DFT results

LuBiO₄ in P2₁/c (+1% uniaxial strain along [001], other dimensions held) was studied in DFT-PBEsol, where its energy relative to the unstrained structure equals 0.865 meV/atom and its σ_uniaxial (tensile > 0) equals 2.119 GPa.

Within BEEF-vdW, Pb5SnZnSe7 in R3m (+2% uniaxial strain along [0001], other dimensions held) is found to have an energy relative to the unstrained structure of 0.763 meV/atom and a σ_uniaxial (tensile > 0) of 0.460 GPa.

Within GFN1-xTB (tight binding), In4GaP4Bi in R3m (-3% biaxial strain in the (0001) plane) is found to have an energy relative to the unstrained structure of 16.51 meV/atom and an average in-plane stress (σ_xx + σ_yy)/2 (tensile > 0) of -3.118 GPa.

Pd₂Cu₂Sn in C2/m (+1% biaxial strain in the (001) plane) was studied in PET-OMat-S (machine-learned potential), where its energy relative to the unstrained structure equals 1.170 meV/atom and its average in-plane stress (σ_xx + σ_yy)/2 (tensile > 0) equals 1.285 GPa.

La₂YIn₃S₆ in C2/m (+2.25% biaxial strain in the (010) plane) was studied in PET-OMat-S (machine-learned potential), where its energy relative to the unstrained structure equals 6.825 meV/atom and its average in-plane stress (σ_xx + σ_yy)/2 (tensile > 0) equals 1.670 GPa.

Mg₄S₂SeTe in P3m1 (+2% biaxial strain in the (0001) plane, other dimensions held) was studied in DFT-PBEsol, where its energy relative to the unstrained structure equals 6.753 meV/atom and its average in-plane stress (σ_xx + σ_yy)/2 (tensile > 0) equals 2.033 GPa.

Within vdW-DF2, Sr4CrFeO6 in C2/m (+0.8% uniaxial strain along [001]) (remark: doubtful) is found to have an energy relative to the unstrained structure of 0.008 meV/atom and a σ_uniaxial (tensile > 0) of -0.103 GPa.

double perovskite strontium aluminum niobate (+3.6% uniaxial strain along [111], other dimensions held) was studied in DFT-PBEsol, where its energy relative to the unstrained structure equals 15.06 meV/atom and its σ_uniaxial (tensile > 0) equals 11.09 GPa.

Within r2SCAN+D3(BJ), gamma-indium(II) selenide in R3m (+2% uniaxial strain along [1-100]) is found to have an energy relative to the unstrained structure of 2.142 meV/atom and a σ_uniaxial (tensile > 0) of 1.186 GPa.

Within MS0, AuPbBi in P3m1 (-1% biaxial strain in the (0001) plane) (remark: doubtful) is found to have an energy relative to the unstrained structure of 1.163 meV/atom.

WMoIr₂Co₄ in Amm2 (-1% biaxial strain in the (001) plane) was studied in MACE-MPA-0 (machine-learned potential), where its energy relative to the unstrained structure equals 4.759 meV/atom and its average in-plane stress (σ_xx + σ_yy)/2 (tensile > 0) equals -6.083 GPa.

Within DFT (r2SCAN), In₅Ga₃As₅Sb₃ in R3m (-2.4% biaxial strain in the (0001) plane) is found to have an energy relative to the unstrained structure of 11.40 meV/atom and an average in-plane stress (σ_xx + σ_yy)/2 (tensile > 0) of -2.789 GPa.

Within DFT (LDA), germanium carbide in P6₃/mmc (-2.4% uniaxial strain along [0001]) is found to have an energy relative to the unstrained structure of 1.780 meV/atom and a σ_uniaxial (tensile > 0) of -0.853 GPa.

Within vdW-DF2, In₅AlP₅Sb in P3m1 (-1% uniaxial strain along [1-100]) is found to have an energy relative to the unstrained structure of 0.634 meV/atom and a σ_uniaxial (tensile > 0) of -0.679 GPa.

Within PET-OMAD-S (machine-learned potential), monoclinic hafnium(IV) oxide (-0.75% biaxial strain in the (001) plane) is found to have an energy relative to the unstrained structure of 1.713 meV/atom and an average in-plane stress (σ_xx + σ_yy)/2 (tensile > 0) of -3.242 GPa.

Within r2SCAN+D3(BJ), krypton in Fm3̄m (+3% biaxial strain in the (111) plane, other dimensions held) is found to have an energy relative to the unstrained structure of 1.763 meV/atom and an average in-plane stress (σ_xx + σ_yy)/2 (tensile > 0) of 0.181 GPa.